Simulation summary

| crystal | space group | case | functional | remark | result |
|---|---|---|---|---|---|
| triclinic BaCoP2O7 | P-1 | - | PBEsol | - | computed max. energy gap near EF 0.458 eV; computed E_LUMO − E_HOMO 0.458 eV |
| monoclinic Hf2TiSnS6Se2 | Cm | - | rev-vdW-DF2 | - | computed energy gap 0.00 eV |
| orthorhombic MnFeB2 | Amm2 | (010) facet, 5.8 Å thick film | r2SCAN | - | DOS within ~0.2 eV of EF 0.385 states/eV per atom; spin polarization near the Fermi level -7.63 %; largest local magnetic moment (spin contribution) 3.348 μ_B |
| Ca2MgPt2 | - | thin film exposing the (100) face, t ≈ 9 Å, outermost Ca atoms replaced with Ba | HSE06 | - | computed energy gap 0.00 eV |
| tetragonal Ca2Ir2In | P4/mbm | (100) facet, 6.9 Å thick film | LDA | doubtful: it includes the strain energy of another functional's geometry | surface energy per unit area 1.56 J m-2 |
| cubic Li2MgSi | F-43m | - | HSE06 | - | computed max. energy gap near EF 0.477 eV; computed E_LUMO − E_HOMO 0.477 eV |
| tetragonal W4Mn | I4/m | (100) facet, 6.9 Å thick film | HISS | doubtful: it includes the strain energy of another functional's geometry | surface energy per unit area 3.35 J m-2 |
| orthorhombic ZrNb3Ta2Au4 | Amm2 | - | PET-MAD-S 1.6 (machine-learned potential) | - | isotropic shear modulus μ (Hill approximation) 53.35 GPa; Hill-averaged Young's modulus 142.9 GPa; maximum zone-centre vibrational frequency of the computational cell 190.8 cm-1; enthalpy of mixing ΔH_mix from the I4/mmm end members Nb2TaAu2 and Zr2TaAu2 -5.403 meV atom⁻¹; Poisson's ratio from the Hill-averaged bulk and shear moduli 0.339; longitudinal sound velocity vl (polycrystalline) 3.965 km/s |
| monoclinic ordered In0.5GaAl0.5S3 | C2/c | - | vdW-DF | - | computed max. energy gap near EF 1.258 eV; computed E_LUMO − E_HOMO 1.258 eV |
| monoclinic Ca2Pd2Bi | C2/c | (010) facet, 8.5 Å thick film | HSE06 | doubtful: it includes the strain energy of another functional's geometry | surface energy per unit area 0.72 J m-2 |
| tetragonal Ca4FeO5 | I4/m | (110) facet, 10.4 Å thick film | HSE06 | - | net magnetization 0.40 Bohr magnetons per atom |
| orthorhombic NaGaBr4 | Pnma | sulfur-for-bromine substitution (site 1 of 3), 1/16 substitution | HSE06 | - | computed max. energy gap near EF 2.277 eV; computed E_LUMO − E_HOMO 2.063 eV; total spin moment per cell 1 μ_B; largest local magnetic moment (spin contribution) 0.604 μ_B |
| trigonal Ba2SH2 | P-3m1 | - | r2SCAN | - | incompressibility 36 GPa |
| Ta2Si3C5 | Cm | - | TASK | - | DOS within ~0.4 eV of EF 0.318 states/eV per atom |
| tetragonal BeCdSe2 | I-42d | (110) facet, 4.0 Å thick film | HSE06 | - | computed Eg^dir 3.628 eV |
| cubic Ta2WMn | Fm-3m | - | r2SCAN | - | volume per atom 15.6 Å3/atom |